Compound, Case, Functional, Remark, Result
clean Ru(0001), "reaction [C3H8N]* + HfCp(NMe2)3 → NMe2* + [C3H8N]Hf(C5H5)(NMe2)2* (HfCp(NMe2)3 = (cyclopentadienyl)tris(dimethylamido)hafnium) at a full inhibitor layer of trimethylamine (bound by NMe3 → C3H8N* + ½ H2; 3.2 per nm²), surface cell area 1.57 nm²", optB88-vdW//r2SCAN+rVV10, not checked against measurements, "ΔE, separated reactants → adsorbed products 0.49 eV"
amorphous SiO2 surface bearing 4.1 OH groups per nm², "reaction MoF6 → MoF5* + F* at a full inhibitor layer of acetic acid (bound by AcOH + OH* → C2H3O2* + H2O; 3.4 per nm²), surface cell area 1.45 nm²", HSE06-D3(BJ)//r2SCAN+rVV10, not checked against measurements; one patch of a glass that a learned potential made; the slab has a lower form, "ΔE, separated reactants → adsorbed products -0.12 eV"
β-Si3N4(0001) with 6.0 OH/nm² and 6.0 NH/nm², "reaction N-H* + Hf(OtBu)4 → N-Hf(OtBu)3* + tBuOH (Hf(OtBu)4 = tetrakis(tert-butoxo)hafnium), surface cell area 1.50 nm²", ωB97M-V//r2SCAN+rVV10, not checked against measurements; the slab has a lower form, overall energy change of reaction from isolated reactants to isolated products -0.47 eV
clean Mo(110), "reaction [C2H5O]* + Hf(NMe2)4 → NMe2* + [C2H5O]Hf(NMe2)3 (Hf(NMe2)4 = tetrakis(dimethylamido)hafnium) at a full inhibitor layer of ethanol (bound by EtOH → C2H5O* + ½ H2; 5.9 per nm²), less one molecule per cell,, surface cell area 1.54 nm²", rev-vdW-DF2//r2SCAN+rVV10, not checked against measurements; the reference layer relaxed to a lower form, "ΔE, separated reactants → adsorbed products -0.33 eV"
borosilicate glass with an atomic ratio B:Si = 4:15 (modeled as Si30B8O72), "reaction Si-O + H2O → Si-OH + H-O of one molecule with one Si-O bond, for one 1.62 Å Si–O bond chosen for its low-energy transition state, attacked Si coordinated by 4 O, leaving O by 2 Si, Si–O–Si angle 149°", rev-vdW-DF2 on r2SCAN+rVV10 geometries, the same calculation in r2SCAN+rVV10 missed its lab check on reaction energies; the glass is a bond-switching model, product-state energy with the free molecule plus empty glass as the zero of energy (negative = more stable) -0.26 eV
reaction Al(CH3CH(CH2)CH3)3Cl* + Cu* → Al(CH3CH(CH2)CH3)2Cl* + Cu(CH3CH(CH2)CH3)* on Al-terminated θ-CuAl2(001), -, optB88-vdW//rev-vdW-DF2, this method puts whole depositions too far uphill; the surface itself rearranges, ΔrE for separately adsorbed species -0.25 eV
Si22C22O33H66 supercell representing low-k OSG (SiCOH) with one terminal methyl per Si, "reaction Si-CH3 + H2 → Si-H + CH4 of one molecule with one Si-CH3 bond, minimum encountered when sampling such bonds", r2SCAN+rVV10, this method missed its lab check on reaction energies; the glass is a bond-switching model, "energy of reaction (referenced to the free gas and pristine glass, with the byproduct desorbed to the gas phase, negative when favorable) -0.13 eV"
SiCl3N(CH3)2* → N(CH3)2* + SiCl3* on Si-terminated tetragonal WSi2(112), -, rev-vdW-DF2, not checked against measurements, ΔrE for separately adsorbed species -0.92 eV
reaction of adsorbed RuHCl3 with adsorbed H to form adsorbed RuCl3 and adsorbed H2 on the Al-terminated (100) facet of RuAl, -, RPBE//rev-vdW-DF2, this method puts whole depositions too far uphill; a bond is so stretched that an adsorbate may be little more than its pieces, ΔrE for separately adsorbed species 1.00 eV
fluorosilicate glass (SiOF) with 7% F (modelled as Si36F8O68), "reaction Si-O + H2 → Si-H + H-O of one molecule with one Si-O bond, at one 1.62 Å bond picked as typical, with the attacked Si bonded to 4 O, and the leaving O to 2 Si at an angle of 150° to the bond", r2SCAN on r2SCAN+rVV10 geometries, the same calculation in r2SCAN+rVV10 missed its lab check on reaction energies; the glass is a bond-switching model, product-state energy with the free molecule plus empty glass as the zero of energy (negative = more stable) 1.33 eV
the reaction SiHCl* → SiCl* + H* on Si-terminated tetragonal MoSi2(112), -, r2SCAN+rVV10//rev-vdW-DF2, not checked against measurements; the surface itself rearranges, ΔrE for separately adsorbed species -0.18 eV
C2H5* dissociation to CH3CH* + H* at the (111) surface of copper, -, rev-vdW-DF2, not checked against measurements, ΔrE for separately adsorbed species 0.64 eV
a-SiC:H with 42 at.% H (modeled as Si40C44H60), "reaction Si-H + HF → Si-F + H2 of one molecule with one Si-H bond, one typical site, r(Si–H) = 1.48 Å, CN of attacked Si = 1 H + 3 C, CN of leaving H = 1 Si", r2SCAN+rVV10, this method missed its lab check on reaction energies; the glass is a bond-switching model, "energy of reaction (referenced to the free gas and pristine glass, with the byproduct desorbed to the gas phase, negative when favorable) -1.31 eV"
H-elimination step cyclo[C(CH2CH3)CH2CH2CH2CH2]* → cyclo[C(CH2CH3)CH2CH2CH2CH]* + H* on an Rh(111) slab, -, r2SCAN+rVV10//rev-vdW-DF2, not checked against measurements; the slab's lower magnetic state isn't used, ΔrE for separately adsorbed species -0.66 eV
dissociation of adsorbed C2H6 into adsorbed C2H5 and H on the Al/Co-terminated CoAl(110) surface, -, rev-vdW-DF2, not checked against measurements, ΔrE for separately adsorbed species -0.29 eV
reaction TiF* + H* → Ti* + HF* on Si/Ti-terminated C54-TiSi2(131) (axes a < b < c), -, rev-vdW-DF2, this method puts whole depositions too far uphill, ΔrE for separately adsorbed species 1.94 eV
reaction Ru(cyclo[CH2CHCHCHCHCH])(CO)3* → Ru(CO)3* + cyclo[CH2CHCHCHCHCH]* on Ru/Si-terminated CsCl-type RuSi(110), -, optB88-vdW//rev-vdW-DF2, this method puts whole depositions too far uphill, ΔrE for separately adsorbed species -0.68 eV
otherwise Cl-covered Ge(001)-2×1, "reaction GeH4(g) → GeH3* + H* (dissociative adsorption) at the two atoms of one dimer (bare Ge and bare Ge), 2.56 nm² cell", HSE06-D3(BJ)//r2SCAN+rVV10 with a ωB97M-V cluster correction, not checked against measurements; other bonds change too; the product isn't quite the equation's, "reaction energy ΔE, separated reactants → product -0.17 eV"
CH3CH(CH2)NCHCNC(CH2)CH2* dissociation to CH3CH(CH)NCHCNC(CH2)CH2* + H* at the (111) surface of nickel, -, optB88-vdW//rev-vdW-DF2, not checked against measurements, ΔrE for separately adsorbed species -0.11 eV
clean Si(001)-(2×1) apart from the reaction site, "reaction SiHCl* → SiCl* + H* (decomposition of an adsorbed fragment; the group's H moves to a surface Si atom that is two bonds from its site) bridging the two atoms of one dimer (Si and Si), 2.36 nm² supercell", rev-vdW-DF2//r2SCAN+rVV10, not checked against measurements; the path was followed in a higher electronic state, energy change of the reaction -0.02 eV
clean Si(001)-2×1 with −1.5% in-plane biaxial strain, "reaction Ge (adatom) + Si (top layer) → Ge (top layer) + Si (adatom) (an adatom's exchange into the top layer), 2.29 nm² supercell", RPBE//r2SCAN+rVV10, not checked against measurements; a bare dimer is flat rather than buckled in some state, energy change of the reaction 0.35 eV
bare a-HfO2, "reaction HfCl4 → HfCl3* + Cl* at a full inhibitor layer of (dimethylamino)trimethylsilane (bound by SiMe3(NMe2) → SiC3H9* + C2H6N*; 0.8 per nm²), surface cell area 1.19 nm²", ωB97M-V//r2SCAN+rVV10, not checked against measurements; one patch of a glass that a learned potential made, "ΔE, separated reactants → adsorbed products -3.75 eV"
the reaction IrCl* → Ir* + Cl* on Ir(111) precovered with 9.7 O per nm², 1.03 nm² cell, rev-vdW-DF2, "this method puts whole depositions too far uphill; the layer rearranges into a higher form than its reference, and a lower one may exist; the search may have missed a lower arrangement of the layer", ΔrE for separately adsorbed species 0.60 eV
cyclo[C(CH2CH3)(SiI3)CHCHCHCH]* to cyclo[C(CH2CH3)(SiI2)CHCHCHCH]* + I* over Ni-terminated δ-Ni2Si(100) (axes b < a < c), -, RPBE//rev-vdW-DF2, not checked against measurements, ΔrE for separately adsorbed species -2.01 eV